Calculations on a surface Mo atom (bonded to H and 10 Mo, and to C of the adsorbate; level with the adsorbate-free surface's top heavy atom) beside intact adsorbed HCHO on clean Mo(110) (coverage 0.89 per nm²) with r2SCAN+rVV10 yield a length of the Mo–H bond of 2.08 Å, a minimum bond distance r$_{min}$(Mo–Mo) of 2.64 Å, a largest bonded Mo–Mo distance of 3.27 Å and a Mo–C bond length to the adsorbate of 2.27 Å.